## (1 0 0)-oriented barytocalcite BaCa(CO3)2 surface, terminated by 3 O over Ca, from the bulk band edges
HSE06 hybrid DFT results
ionization energy: 6.85 eV